First-principles data

Ag2CdSnS4 (Pm, No. 6) by r2SCAN+rVV10 → DOS at EF with SOC 0.015 per eV per atom
MgPt5Sb (P4/mmm, No. 123) by r²SCAN → DOS at EF with SOC 0.46 per eV per atom
Mg6CoSn2 (P-62m, No. 189) by r²SCAN → DOS at EF with SOC 0.46 per eV per atom
ZrRe2 (P6_3/mmc, No. 194) by r²SCAN → DOS at EF with SOC 0.79 per eV per atom
shandite-type Pd3Tl2S2 by r²SCAN → DOS at EF with SOC 0.46 per eV per atom
RhIrZn2 (Cm, No. 8) by r²SCAN → DOS at EF with SOC 0.31 per eV per atom, atomisation energy per atom including spin-orbit effects 3.94 eV per atom
SrPdSbO6 (P312, No. 149) by r²SCAN → DOS at EF with SOC 0.58 per eV per atom
Ba2CaYTe4 (P2/m, No. 10) by r2SCAN+rVV10 → DOS at EF with SOC 0.28 per eV per atom